Computed values

ordered Mg₀.₂Zn₀.₈Te₀.₄Se₀.₆ (No. 1) / GGA-PBEsol / volume 25.3 Å³/atom
CaFeMnGe₂ (No. 119) / r²SCAN / lowest optical-branch frequency at the BZ center (negative for an imaginary mode) 98.11 cm-1
CuAl₂AsS₂ (No. 119) / GGA-PBEsol (remark: without LO-TO splitting) / highest Γ-point phonon frequency 446 cm-1
ordered Ga₀.₂₅Al₀.₇₅Sb (No. 8) / r²SCAN / polycrystalline transverse sound velocity 2.670 km/s / θ_D^el 286.2 K
Nb₃VO₁₀ (No. 6) / r2SCAN+D3(BJ) / theoretical density 4.313 g cm⁻³ / average nearest-neighbor distance ⟨d_NN⟩ 1.807 Å / lattice constant a 3.982 Å / unit-cell edge length b 3.756 Å / lattice constant c 12.61 Å / β (conventional cell) 90.09 °
HfAuSn (F-43m) / DFT-LDA / bulk modulus B_0 137 GPa
Ga₆Se₅S (No. 156), uniaxial strain ε = +1.6% along [11̄00] / M11 / computed energy gap 5.95 eV
Zr₂Ta₃Ir (No. 166) / MACE-MPA-0 (machine-learned potential) / elastic stiffness coefficient c44 60.24 GPa / ν_H 0.327 / polycrystalline longitudinal elastic wave velocity v_l 4.268 km/s / polycrystalline transverse sound velocity 2.162 km/s / θ_D^el 269.3 K